Simulation summary

| crystal | space group | system | theory | remark | result |
|---|---|---|---|---|---|
| ZrWN2 | P-6m2 | (11-20) surface, 7.3 Å film | DFT (PBE) | - | density of states within about 0.2 eV of the Fermi level 0.278 states/eV per atom |
| rutile VO$_{2}$ | P4$_{2}$/mnm | - | DFT (PBEsol) | - | density of states within about 0.2 eV of the Fermi level 0.498 states/eV per atom; spin polarisation near the Fermi level 86.77 %; largest spin moment on one atom 1.001 μB |
| oP10-CrB$_{4}$(010) surface | - | slab thickness = 8.2 Å | DFT (PBEsol) | - | density of states within about 0.2 eV of the Fermi level 0.322 states/eV per atom |
| hexagonal Lu | P6$_{3}$/mmc | - | DFT (PBE) | - | density of states within about 0.2 eV of the Fermi level 1.710 states/eV per atom; mean Fermi velocity 3.044 10⁵ m/s |
| W2CoNi | Pmmm | (110) surface, 8.6 Å film | DFT (PBEsol) | - | density of states within about 0.2 eV of the Fermi level 0.985 states/eV per atom |
| NiFe | P4/nmm | (100) surface, 3.7 Å film | DFT (PBE) | - | density of states within about 0.2 eV of the Fermi level 1.236 states/eV per atom; spin polarisation near the Fermi level -72.49 %; largest spin moment on one atom 2.872 μB |
| L12 LaSn3 | Pm-3m | (111) surface, 8.2 Å film | DFT (PBEsol) | doubtful | density of states within about 0.2 eV of the Fermi level 0.453 states/eV per atom |
| trigonal SnSTe | P3m1 | nanosheet, 2-layer-thick film | rev-vdW-DF2 | - | density of states within about 0.2 eV of the Fermi level 0.424 states/eV per atom |
| MnP-type NiSi(001) surface | Pnma | slab thickness = 8.4 Å | r2SCAN meta-GGA | - | density of states within about 0.2 eV of the Fermi level 0.481 states/eV per atom |
| tetragonal NiSe | P4/nmm | nanosheet, 3-layer-thick film | PBE+D3(BJ) | - | density of states within about 0.2 eV of the Fermi level 1.253 states/eV per atom |
| Co | - | (110) surface slab, about 9 Å thick, with iron in place of the outermost cobalt | DFT (PBEsol) | - | density of states within about 0.2 eV of the Fermi level 1.067 states/eV per atom; spin polarisation near the Fermi level -71.17 %; largest spin moment on one atom 2.854 μB |
| monoclinic NiCu(100) surface | C2/m | slab thickness = 13.6 Å | DFT (PBEsol) | - | density of states within about 0.2 eV of the Fermi level 1.058 states/eV per atom; spin polarisation near the Fermi level -51.48 %; largest spin moment on one atom 0.482 μB |
| Ni | - | (0001) surface slab, about 8 Å thick, with iron in place of the outermost nickel | WC | - | density of states within about 0.2 eV of the Fermi level 1.095 states/eV per atom; spin polarisation near the Fermi level -51.31 %; largest spin moment on one atom 2.503 μB |
| rhombohedral In$_{5}$N$_{2}$P$_{3}$ | R3m | - | r2SCAN+D3(BJ) | - | density of states within about 0.2 eV of the Fermi level 0.073 states/eV per atom |
| bcc W(110) surface | - | slab thickness = 6.8 Å | revPBE | - | density of states within about 0.2 eV of the Fermi level 0.884 states/eV per atom |
| TiNbGa2 | Pmmm | (110) surface, 9.1 Å film | DFT-LDA | - | density of states within about 0.2 eV of the Fermi level 0.839 states/eV per atom |